Computed values

As measured, TiGe (orthorhombic, Pmm2) has a density of 5.86 g/cm³. When TiGe (Pnma) is calculated with DFT (r2SCAN), the density is 6.28 g/cm³, the energy above competing phases is 35 meV/atom, the cohesive energy is 4.91 eV/atom and the states at Fermi level is 0.22 per eV per atom.
When V$_3$Al$_2$C (P4$_1$32) is calculated with isotropic Eliashberg theory in r2SCAN, the superconducting temperature by isotropic Eliashberg theory in r2SCAN, with any correction for spin-orbit coupling is 0.4 K.
When CuBS2 (I-42d) (temperature: 900, bands: hse06, doping: 20) is calculated with r2SCAN's bands fitted to HSE06's (with spin-orbit coupling), the band gap of the bands used, in HSE06 with spin-orbit coupling, negative for an overlap is 2.74 eV.
We ran DFT (r2SCAN) on Mg$_3$HgS$_4$ (Pmn2$_1$) and found that its bulk modulus is 59 GPa.
When La$_6$FeTl$_2$ (P-62m) is calculated with r2SCAN+rVV10, the net moment is 0.00 μB per atom.
When Zn$_3$BeS$_4$ (I-42m) (bands: hse06, direction: fastest, kelvin: 300, field: 100, length: 50) is calculated with ensemble Monte Carlo (on r2SCAN's valleys corrected by HSE06), the maximum drift velocity of electrons is 1.61 10⁷ cm/s, the field at which electrons reach 90% of their maximum velocity is 66 kV/cm, the fall of the electrons' velocity between the field of its maximum and twice that field is 18 %, the drift velocity of electrons at 100 kV/cm is 1.60 10⁷ cm/s, the mean energy of electrons at 100 kV/cm is 0.249 eV and the mean velocity of electrons over their first 50 nm at 100 kV/cm is 1.71 10⁷ cm/s.
When K$_2$MgGeTe$_4$ (I-42m) is calculated with r2SCAN+rVV10, the shear modulus is 13 GPa and the Young's modulus is 33 GPa.
When NaAs (P2$_1$/c) is calculated with MPB, on r2SCAN with the gap of HSE06, the least pitch of two waveguides at 1310 nm is 951 nm.